[r2SCAN+rVV10] Br adatom on Cl-terminated Si(100)(2×1), both atoms of each dimer bearing one Cl, coverage of 0.85 nm⁻² (remark: a bond of the surface opens): adsorption-induced vacuum level shift = -0.11 eV, unsigned net spin moment of the adsorbate by Hirshfeld population analysis = 0.12 μ_B